Computed values

PBEsol gives the (001) surface plane of LaFeAl<sub>4</sub> in Pmma (20.7 Å slab) a γ<sub>surf</sub> of 1.28 J/m^2. PBEsol gives the (101) surface of FeCo2Al3 in P4/mmm (10.7 Å film) a γ<sub>surf</sub> of 2.81 J/m^2. rMS-RPBEl gives the (101) surface plane of Mg<sub>2</sub>Pt in I4/mcm (18.9 Å slab) (remark: doubtful: it includes the strain energy of another functional's geometry) a γ<sub>surf</sub> of 1.20 J/m^2. PET-MAD-S 1.6 (machine-learned potential) gives the (11-20) surface plane of InBP<sub>2</sub> in R3m (5.4 Å slab) a γ<sub>surf</sub> of 0.35 J/m^2.